DFT results

O5 Sn1 W1 [Pmn21, orthorhombic]; PBE0@PBE; calculated band gap 3.29 eV
Ba2 Cl2 P1 Rb1 [P-6m2, hexagonal]; LDA; calculated band gap 1.32 eV
Co1 Cr1 Fe1 O6 Sc1 [R3, rhombohedral]; HSE06; calculated band gap 3.07 eV
Co3 Cr1 Nb2 [P63/mmc, hexagonal]; GGA-PBEsol; calculated band gap 0.00 eV
Ge1 O4 Ti1 [Cmmm, orthorhombic]; GGA-PBE; calculated band gap 1.35 eV
Li1 P1 Se2 [C2/m, monoclinic]; HSE06@PBE; calculated band gap 0.36 eV
rhombohedral GeTe, uniaxially strained by +1.5% along [11-20]; GGA-PBEsol; calculated band gap 0.32 eV; vs experiment: unstrained GeTe (R3m): optical gap 0.5 eV
Cd2HfSnO6 [R3]; GGA-PBE; calculated band gap 1.52 eV
CuAu-I ordered InGaAs2 [P-4m2], at 3 GPa; HSE06; calculated band gap 1.01 eV; vs experiment: Ga0.5In0.5As (alloy, F-43m): band gap 0.72 eV (polycrystal, 300 K, direct, n = 5e16 to 2.5e18 cm-3, photoconductivity)
PaIr3 [Pm-3m], +2.4% biaxial strain in the (001) plane, other dimensions held; r²SCAN+SOC; calculated band gap 0.00 eV
ordered W0.5Mo0.5STe [P3m1, trigonal], +4.5% biaxial strain parallel to (0001); LDA (remark: doubtful: the gap is so narrow that the bands may be crossed or inverted); calculated band gap 0.04 eV
Cs5RbBr6 [P-3m1]; HSE06@PBE; calculated band gap 5.53 eV
ordered Hf0.25Zr0.25Ti0.5O2 [C222, orthorhombic], uniaxially strained by +1.6% along [001]; GGA-PBE; calculated band gap 2.25 eV
SrCu2O3 [Cmmm], at 1.5 GPa; r²SCAN+SOC; calculated band gap 0.00 eV
H4 Li4 Ti1 [I4/m, tetragonal]; LDA; calculated band gap 0.00 eV
Cd1 Cu1 Ge2 O6 [R3, rhombohedral]; LDA; calculated band gap 0.00 eV